{"formula": "Ag1 Ge1 Hg1 Na1 S1 Se3", "sg": "P1", "xc": "PET-OMat-S (machine-learned potential)", "remark": "doubtful: the cell and its end members may not have kept one structure", "energy relative to the composition-weighted average of Ag2HgGeSSe3 and Na2HgGeSSe3 in their Cm forms [meV/atom]": 3.851}